Calculated properties

PBE0 predicts that CdHg5S2Se2Te2 (C2, no. 5) (remark: doubtful: it includes the strain energy of another functional's geometry) has a ΔH_mix relative to Cd3SSeTe (Imm2) and Hg3SSeTe (Imm2) of -4.258 meV per atom.